First-principles data

* orthorhombic MgSn2S2Se (space group Immm): DFT (PBEsol) (remark: without LO-TO splitting) highest zone-center phonon 217 cm-1
* hexagonal MnGe (space group P6/mmm): r2SCAN meta-GGA (remark: without LO-TO splitting) highest zone-center phonon 338 cm-1
* orthorhombic MnPtNi4 (space group Cmmm), -1.5% uniaxial strain along [100]: SevenNet-l3i5 (machine-learned potential) (remark: without LO-TO splitting) highest zone-center phonon 245 cm-1
* Sr2Zn3CdO6 (space group C2): DFT (PBEsol) (remark: without LO-TO splitting) highest zone-center phonon 614 cm-1
* rhombohedral In7PAs4Sb2 (space group R3m): r2SCAN meta-GGA (remark: without LO-TO splitting) highest zone-center phonon 306 cm-1
* Ga6N2P3As (space group P3m1), +3% biaxial strain in the (0001) plane, other dimensions held: r2SCAN meta-GGA (remark: without LO-TO splitting) highest zone-center phonon 603 cm-1
* monoclinic KTlS5 (space group Cm): MACE-MPA-0 (machine-learned potential) (remark: without LO-TO splitting) highest zone-center phonon 448 cm-1
* rhombohedral Sb2GaP3 (space group R3), on the lattice of In2GaP3: r2SCAN meta-GGA (remark: without LO-TO splitting) highest zone-center phonon 396 cm-1
* cubic SrLu2O4 (space group Fd-3m): DFT (PBEsol) (remark: without LO-TO splitting) highest zone-center phonon 580 cm-1
* ScNbCo4 (space group F-43m), -1% biaxial strain in the (110) plane: DFT (PBEsol) (remark: without LO-TO splitting) highest zone-center phonon 363 cm-1
* AcRhH6 (space group R-3m), -2% biaxial strain in the (0001) plane: DFT (PBEsol) (remark: without LO-TO splitting) highest zone-center phonon 1956 cm-1
* MgCuZn (space group Pm): DFT (PBEsol) (remark: without LO-TO splitting) highest zone-center phonon 301 cm-1